DFT results

formula & symmetry & case & method & remark & result \\
\hline
TiV2Mo & F-43m & - & PBEsol+DMFT & - & computed energy band gap 0.00 eV \\
Co2Cu2Ag3Al & P4mm & - & DFT (PBEsol) & - & magnetization M 0.21 μB/atom \\
ordered Mg0.2Zn0.8O & Immm & Ag at the Zn position (AgZn) (site 2 of 2), sublattice concentration 1/20 & DFT (r2SCAN) & - & total magnetic moment per cell 1 μ_B; highest spin magnetic moment among all atomic sites 0.412 μ_B \\
ordered GaP0.25As0.25Sb0.5 & Pmm2 & neutral antisite As on the Ga sublattice (AsGa) (next to 2 P and 2 Sb), 32-atom host supercell & M05 & - & computed maximum gap around the Fermi energy 1.423 eV; computed E_LUMO − E_HOMO 1.423 eV \\
MgY2Al & P4/mmm & neutral Y-on-Al antisite, 32-atom cell, from the pure elements & PET-MAD-S 1.6 (machine-learned potential) & - & energy of formation 1.71 eV \\
orthorhombic KCNS(010) slab & - & 13.1 Å thick & DFT (r2SCAN) & - & ionization potential 6.21 eV \\
Ti3Cu2Al4(110) slab & C2/m & 11.2 Å thick & r²SCAN+rVV10 & - & work function 4.08 eV \\
Mn2HfWO8(010) slab & Cmmm & 10.5 Å thick & DFT (PBEsol) & not the ground state & magnetization M 0.67 μB/atom \\
Y3CuZn2(101) slab & P4/mmm & 6.6 Å thick & SG4 & - & density of states within about 0.2 eV of the Fermi energy 1.132 states/eV per atom \\
ZnWO4 & P2/c & Sn substituting for Zn, 1 in 4 & WC & - & computed maximum gap around the Fermi energy 1.388 eV; computed E_LUMO − E_HOMO 1.349 eV \\
Pd5AuIn2 & I4/mmm & neutral antisite In on the Pd sublattice (InPd) (next to 4 In and 8 Pd), 32-atom simulation cell, with respect to the elemental phases & vdW-DF2 & doubtful: it includes the strain energy of another functional's geometry & energy of formation 0.39 eV \\
Y8Ge5Te & I-4 & Si at the Ge position (SiGe) (site 1 of 2), sublattice concentration 1/10 & DFT (r2SCAN) & - & energy of substitution 0.40 eV \\
BaNbRhO6(11-20) slab & P312 & 5.3 Å thick & DFT (PBEsol) & - & ionization potential 5.76 eV \\
MnSn2 & I4/mcm & Lu at the Sn position (LuSn), sublattice concentration 1/16 & mBEEF & doubtful: it includes the strain energy of another functional's geometry & energy of substitution -1.00 eV \\
VW2Pd12 & I4/m & - & BEEF-vdW & - & average volume per atom 15.3 Å³/atom \\
Cs2MoOCl5(100) slab & I4mm & 3.6 Å thick & r²SCAN+D3(BJ) & - & EA 4.01 eV \\